First-principles data

LDA run on VTiN2 (vanadium titanium nitride) [P-3m1] finished: magnetic moment = 0.00 μB per atom
PBE run on BaTi2HfO6 (barium titanium hafnium oxide) [R32], at 6 GPa finished: magnetic moment = 0.13 μB per atom
rVV10 run on MoSbF [P-6m2], on the lattice of MoAsF finished: magnetic moment = 0.16 μB per atom
LDA (VWN) run on Sc-Mn-Sn compound ScMn6Sn6 [P6/mmm], spins ferromagnetic finished: magnetic moment = 0.96 μB per atom
LDA run on diiron silicide [P63/mmc] finished: magnetic moment = 0.83 μB per atom
PBEsol run on VPt2Se6, sheet finished: magnetic moment = 0.12 μB per atom
r2SCAN run on Rb6Cr2O7 (rubidium chromium oxide) [P21/c] finished: magnetic moment = 0.00 μB per atom
PBE run on ordered Ba0.5Sr0.5RuO3 [Imm2], +2% biaxial strain in the (001) plane finished: magnetic moment = 0.36 μB per atom
HSEsol run on ordered VS1.5Te0.5 [P3m1], on the lattice of Mo2S3Te finished: magnetic moment = 0.37 μB per atom
LDA run on S3SeSnV [P3m1] finished: magnetic moment = 0.18 μB per atom
LAK run on hexagonal perovskite rubidium nickel chloride, +2% uniaxial strain along [0001] finished: magnetic moment = 0.40 μB per atom
PBEsol run on Co5Ge3Pd2Si [P-6m2], at 6 GPa finished: magnetic moment = 0.26 μB per atom
r2SCAN run on rhodochrosite (manganese carbonate) [R-3c], +2% biaxial strain in the (10-10) plane, other dimensions held finished: magnetic moment = 0.00 μB per atom
PBE run on Mn-Fe-Pd-Ni compound MnFe2Pd2Ni7 [Pmm2], -1.6% uniaxial strain along [010] finished: magnetic moment = 1.22 μB per atom
r2SCAN run on Mn3O4F2 [Pnnm] finished: magnetic moment = 1.22 μB per atom
PBE+D3(BJ) run on Mo2ReS5Se [P3m1], +5.4% shear strain between [1-100] and [0001] finished: magnetic moment = 0.06 μB per atom
r2SCAN run on cubic perovskite strontium manganite (remark: not the ground state) finished: magnetic moment = 0.61 μB per atom
PBE+U run on CuCrV3O10 (copper chromium vanadium oxide) [C2/m] finished: magnetic moment = 0.13 μB per atom
PBEsol run on Ba2Br3Fe4P3 [Amm2], +3% uniaxial strain along [100] finished: magnetic moment = 0.89 μB per atom
PBEsol run on A15 vanadium-gallium finished: magnetic moment = 0.06 μB per atom
r2SCAN run on CuCdCrF6 [P-31c] finished: magnetic moment = 0.33 μB per atom
r2SCAN run on lead nickel tungstate [I4/m] finished: magnetic moment = 0.20 μB per atom
LDA run on FeNiB2 (iron nickel boride) [P2/c] finished: magnetic moment = 0.06 μB per atom
LDA run on Ni4O8SiTi [F-43m] finished: magnetic moment = 0.57 μB per atom
r2SCAN run on CoF6O3V2 [C2] finished: magnetic moment = 0.42 μB per atom
PBE run on Fe6ZnSi [P2/m], +0.8% uniaxial strain along [100] finished: magnetic moment = 1.67 μB per atom
vdW-DF run on beta-manganese pyrovanadate, +1.2% uniaxial strain along [010] finished: magnetic moment = 0.91 μB per atom
PBEsol run on FeNiB (iron nickel boride) [Fmmm], +1.5% uniaxial strain along [001] finished: magnetic moment = 0.55 μB per atom
PBE+U run on Cs3Co2NiF9 (cesium cobalt nickel fluoride) [Cm] finished: magnetic moment = 0.13 μB per atom
PBE run on Sc-Mn-Ni-Sn compound ScMn4Ni5Sn5 [R3m] finished: magnetic moment = 0.85 μB per atom
r2SCAN run on PtNi3 [C2/m], spins ferromagnetic finished: magnetic moment = 0.67 μB per atom; vs measured: Ni0.75Pt0.25 (alloy): saturation moment per atom 0.44 μB
PBEsol run on Fe-Pt-Ni compound FePtNi6 [P4/mmm] finished: magnetic moment = 0.86 μB per atom